formula & system & theory & remark & result \\
\hline
the reaction Ru(CH3C(CH)C(CH2)CH3)* → Ru* + CH3C(CH)C(CH2)CH3* on Ru(10-11) & - & rev-vdW-DF2 & - & Ru-C distance in the transition state (breaking bond) 2.18 Å; magnitude of the transition state's imaginary frequency (rigid slab) 49 cm-1; net Bader charge on the adsorbate in the transition state -0.56 e; zero-point correction to the forward barrier -0.04 eV \\
vacuum-separated Hf$_{0.5}$Zr$_{0.5}$O$_2$ (111) slab containing 6 cation planes and constructed from the non-centrosymmetric orthorhombic structure (space group Pca2_1) & polar axis c, Hf and Zr in alternate planes, 1×2 cell, with 2 × (OH⁻ added on the positive face and H⁺ added on the negative face) per 91 Å² cell & r²SCAN+rVV10 & not checked against measurements & surface stress along the cell's 7.14 Å edge (positive if tensile) 5.43 N/m; surface stress perpendicular to the cell's 7.14 Å edge (positive if tensile) 2.99 N/m; magnitude of the shear surface stress along the cell's 7.14 Å edge 0.14 N/m \\